{"compound": "monoclinic Rb₃BS₃", "space_group": "P2₁/c", "method": "HSE06", "computed electronic band gap [eV]": 3.67}
{"compound": "sillenite Bi₁₂TiO₂₀", "method": "r2SCAN", "computed electronic band gap [eV]": 2.86, "measured": "band gap 3.1 eV (sillenite, single crystal)"}